DFT results

| Formula | Symmetry | Method | Calculated band gap [eV] |
|---|---|---|---|
| Sc2CI2 | P-3c1 | DFT-HSE06 | 0.8 |
| Mo₁₁Ta₁₂CuO₄₈ | P1 | r²SCAN+U | 0.8 |
| SnBe₆Zn₆CuS₁₄ | P1 | r²SCANh | 1.3 |
| KY2CuS4 | Cmcm | DFT-HSE06 | 1.9 |